Within DFT-HSE06, a Si dopant on a Hf site (SiHf) in m-hafnia (total magnetic moment 1 μB for q = +1 and 0 μB for q = 0) (remark: from an extrapolated curve; such barriers missed their lab check, and real ones can be far lower) is found to have a Marcus barrier height for electron trapping at the defect with charge +1 of 2.30 eV.

Within HISS, the complex formed by Sb on a lattice site and Au on a lattice site (SbSi–AuSi) in Si (silicon) (total magnetic moment 2 μB for q = 0 and 1 μB for q = -1) (remark: the spin is unsure; such barriers missed their lab check, and real ones can be far lower) is found to have a Marcus barrier height for electron trapping at the defect with charge 0 of 0.12 eV and a Marcus barrier for hole capture in charge state -1 of 0.89 eV.